Calculated properties

cubic LiZnSb; DFT (r2SCAN); distance to the next valence band 0.00 eV
Rb(H2SeO3)(HSeO3) [P212121]; DFT (r2SCAN); distance to the next valence band 0.00 eV